First-principles data

Q: What does rev-vdW-DF2 give for the (10-10) hexagonal SeZn surface (d_slab = 6.9 Å) (remark: doubtful: it includes the strain energy of another functional's geometry)?
A: The surface energy is 0.42 J/m2.
As measured, SeZn (F-43m) has a surface energy of 0.6 J/m² ((110) face, fracture energy, fracture experiments).

Q: What does r2SCAN give for the (100) surface of HfPtGe2 (Pmn21) (3.8 Å film) (remark: doubtful: it includes the strain energy of another functional's geometry)?
A: The surface energy is 1.28 J/m2.

Task: estimate the PET-MAD-S 1.6 (machine-learned potential) result for the (010) TaW surface (#65) (d_slab = 11.4 Å).
Answer: surface energy 2.91 J/m2

Task: estimate the PET-OMat-S (machine-learned potential) result for the (10-10) C2TaTi surface (#166) (d_slab = 5.4 Å).
Answer: surface energy 3.50 J/m2

Q: What does PBEsol give for the (010) CoNi2Pt2 surface (#44) (d_slab = 7.2 Å)?
A: The surface energy is 2.42 J/m2.

Q: What does WC give for the (11-20) wurtzite AlP surface (#186) (d_slab = 11.6 Å) (remark: doubtful: it includes the strain energy of another functional's geometry)?
A: The surface energy is 0.90 J/m2.

Task: estimate the PBEsol result for the (010) In2N5Sc2Y surface (#71) (d_slab = 7.0 Å).
Answer: surface energy 1.04 J/m2

Q: What does SevenNet-l3i5 (machine-learned potential) give for the (001) monoclinic HfO2 surface (d_slab = 13.2 Å)?
A: The surface energy is 1.34 J/m2.

Task: estimate the PBEsol result for the (001) KSe2V surface (#15) (d_slab = 5.2 Å).
Answer: surface energy 0.77 J/m2

Task: estimate the PBEsol result for the (100) CoIrSi2 surface (#4) (d_slab = 4.6 Å).
Answer: surface energy 1.80 J/m2

Task: estimate the PBE result for the (010) B27 SiTi surface (d_slab = 7.2 Å) (remark: doubtful: it includes the strain energy of another functional's geometry).
Answer: surface energy 1.94 J/m2

Q: What does PBE give for the (100) surface of TiTaSi2 (Immm) (5.4 Å film)?
A: The surface energy is 2.00 J/m2.